Computed values

Q: What does r2SCAN+rVV10 give for Cs₂NbAtBr₅ (space group Fmm2, orthorhombic)?
A: The density is 4.91 g/cm³ and the formation energy with spin-orbit coupling is -1.447 eV/atom.

Q: What does DFT-r2SCAN give for Pt2CuSi4 (space group Cc)?
A: The energy of formation is -0.31 eV/atom.

Task: estimate the DFT-r2SCAN result for CrSn₃(PO₄)₆ (space group R3, rhombohedral).
Answer: hole mass (in the ab plane) 16 m_e and hole mass (along c) 4.1 m_e

Q: What does DFT-r2SCAN give for La2Ni3Si2 (space group C2/m)?
A: The resistivity times mean free path along worst axis is 25.0 ×10⁻¹⁶ Ω m².

Q: What does DFT-r2SCAN give for Sm₄Si₂O₇Se₃ (space group I4₁/amd, tetragonal)?
A: The distance to the next valence band is 0.18 eV.

Q: What does r2SCAN shifted to the HSE06 gap give for Ba₂Y₂Ge₄O₁₃ (space group C2/c, monoclinic)?
A: The refractive index at long wavelengths is 1.80, the electronic permittivity is 3.23, the refractive index at 589 nm is 1.82, the birefringence at long wavelengths is 0.036, the birefringence at 589 nm is 0.037 and the Abbe number is 51.

Task: estimate the DFT-r2SCAN result for TaFe₄Zn (space group F4̄3m, cubic).
Answer: net moment 1.20 μB/atom

Task: estimate the r2SCAN + SOC result for BiTeO₄F (space group C2/m, monoclinic).
Answer: valence spin splitting 0.00 meV, valence spin splitting coefficient α 0.00 eV Å, conduction spin splitting 0.00 meV and conduction spin splitting coefficient α 0.00 eV Å

Task: estimate the r2SCAN+rVV10 result for NaLiMnTe₂ (space group P3m1, trigonal).
Answer: mean Bader charge (Na) 0.85 e, mean Bader charge (Li) 0.87 e, mean Bader charge (Mn) 0.94 e and mean Bader charge (Te) -1.33 e

Q: What does DFT-r2SCAN give for Pt5Al (space group C2/m)?
A: The mean Bader basin volume (Pt) is 17.0 Å³ and the mean Bader basin volume (Al) is 4.8 Å³.

Q: What does DFT-r2SCAN give for La₂NiIrGa (space group P4/nmm, tetragonal)?
A: The states at the Fermi level per eV per atom of its element (La 5d) is 0.75, the states at the Fermi level per eV per atom of its element (La 4f) is 0.064, the states at the Fermi level per eV per atom of its element (Ni 3d) is 0.73, the states at the Fermi level per eV per atom of its element (Ir 5d) is 0.12, the states at the Fermi level per eV per atom of its element (Ga 4s) is 0.026 and the states at the Fermi level per eV per atom of its element (Ga 4p) is 0.55.

Task: estimate the DFT-r2SCAN result for ScCuSn (space group P6₃mc, hexagonal).
Answer: plasma frequency 1.98 eV, rms Fermi velocity 4.44 ×10⁵ m/s, resistivity times mean free path 60.9 ×10⁻¹⁶ Ω m², lowest plasma frequency 1.37 eV, highest plasma frequency 2.22 eV and resistivity times mean free path along best axis 49.8 ×10⁻¹⁶ Ω m²